Calculated properties

Formula, Symmetry, System, Method, Remark, Result
intermetallic Mn2FePb, #123, -, PBEsol+DMFT, -, calculated electronic band gap 0.00 eV
Pb4SSe2Te, P4/mmm, -, r2SCAN meta-GGA, -, directional harmonic mean hole mass ⟨1/m_h*⟩⁻¹ 0.143 m_e; arithmetic mean of the Voigt and Reuss shear moduli 27.72 GPa; Hill-averaged Young's modulus 70.02 GPa; elastic stiffness coefficient c11 86.24 GPa; elastic stiffness coefficient c12 50.49 GPa
Na3AuTe2 (sodium gold telluride), #214, "+3.6% uniaxial strain along [111], other dimensions held", DFT (PBEsol), -, average electron effective mass 0.25 m_e
Ir2ZnAl, P42/mmc, -, rVV10, doubtful, density of states within about 0.4 eV of the Fermi energy 0.288 states/eV per atom
Rb3MnCl5, I4/mcm, -, HISS, -, average electron effective mass 0.42 m_e
LaAgO3, Ama2, -, HSE06 hybrid DFT, -, calculated electronic band gap 2.75 eV
CuNiO2 (copper nickel oxide), #12, -, DFT (PBEsol), -, total magnetic moment per atom 0.00 Bohr magnetons per atom
Na2HF, #123, -, DFT-LDA, -, optical absorption threshold at 10 per micron 4.731 eV; optical reflectance for 589 nm light 5.681 %; index of refraction at 589 nm 1.626; k (589 nm) 0.000; index of refraction at 193 nm 1.343; k (193 nm) 1.283